First-principles data

Formula & Space group & Functional & Remark & m_e* [m₀] \\
\hline
sodium tetrahydridogallate & #216 & PBEsol & - & 0.43 \\
Ag2SiS3 & #36 & HSE06 & - & 0.24 \\
CsIrSe2 & #194 & WC & - & 0.31 \\
CdAlSiN3 & #4 & r2SCAN+rVV10 & - & 0.35 \\
Sr2AuBiO6 & #12 & r²SCAN & doubtful & 0.69 \\
Rb2AcLaSe4 & #10 & r²SCAN & doubtful & 0.62 \\
Cs2SrMnBr6 & P-3m1 & PBEsol & - & 2.05 \\
KBaHgBi & #216 & PBEsol & - & 0.17 \\
Rb2I2Br3Cl & R3m & SG4 & - & 0.90 \\
MgAg2SiS4 & #121 & r2SCAN+D3(BJ) & - & 0.26 \\
As2Se5 & Fdd2 & MS0 & doubtful & 1.31 \\
CuMg2As2O8 & #2 & r²SCAN & doubtful: two programs disagree under PBEsol & 6.92 \\